hybrid DFT (HSE06) gives hexagonal Ca2Mg3Zn(10-10) surface [P63/mmc] (5.3 Å film) a density of states within about 0.2 eV of the Fermi level of 0.707 states/eV per atom. MACE-MPA-0 (machine-learned potential) predicts that hexagonal ZrCuGa(11-20) surface [P-6m2] (4.1 Å film) has a surface energy of 1.50 J/m². DFT (r2SCAN) predicts that monoclinic La2WMoC3(010) surface [Cm] (8.5 Å film) has a work function of 2.82 eV. vdW-DF2 gives orthorhombic Hf3Zr2MnGaSb2 [Amm2] a magnetic moment of 0.35 μB per atom. DFT (PBEsol) gives TaMnNi3Rh3 [Amm2] a magnetic moment of 0.50 μB per atom. DFT (r2SCAN) gives hexagonal LaPdIn [P-62m] a density of states within about 0.2 eV of the Fermi level of 0.772 states/eV per atom. hybrid DFT (HSE06) predicts that a Cu(i)⁰ center in orthorhombic SrCu2Al3 [Cmcm] (24-atom cell) has a density of states within about 0.4 eV of the Fermi level of 0.175 states/eV per atom. DFT-LDA gives monoclinic Na2Cu2CrTe4(010) surface [C2/m] (7.9 Å film) (remark: doubtful: it includes the strain energy of another functional's geometry) a surface energy of 0.62 J/m². DFT-LDA predicts that a Va(As)⁰ center (site 1 of 4) in rhombohedral In6AlAs4Sb3 [R3m] (42-atom cell, from the pure elements) (remark: doubtful: it includes the strain energy of another functional's geometry) has a formation energy of 2.36 eV. WC predicts that LaCoSi3 [I4mm] has a density of states within about 0.2 eV of the Fermi level of 0.387 states/eV per atom. DFT (PBEsol) predicts that a (10-11) film of MgPd6Ga8 (about 12 Å thick (on the ordered crystal's own axes)) has a lattice constant a of 6.673 Å, a lattice constant b of 6.673 Å, a mean distance to the nearest neighbour of 2.495 Å and a height between the outermost atoms of 10.54 Å. hybrid DFT (HSE06) predicts that BaIn2O4 [P21/m] has a median energy of the optical transitions of 10.20 eV. EAM (force field) gives rhombohedral CoCu2Al4 [R-3m] (remark: doubtful: it relaxed to a cell whose proportions differ from the given one's by over 8%; without LO-TO splitting) a highest zone-center phonon of 292 cm⁻¹. PET-OMAD-S (machine-learned potential) gives monoclinic Hg2Zn3Cd5S4Se6 [Cm] a volume of 25.0 Å³ per atom. DFT (r2SCAN) predicts that tetragonal BaRuRhP2 [I-4m2] has a lattice constant a of 3.979 Å, a lattice constant c of 12.60 Å, a density of 6.716 g/cm³, a mean distance to the nearest neighbour of 2.544 Å and a shortest distance between two atoms of 2.325 Å. DFT (r2SCAN) predicts that La substituting for Nb in fergusonite YNbO4 [C2/c] (1 in 4) has a substitution energy of 3.99 eV.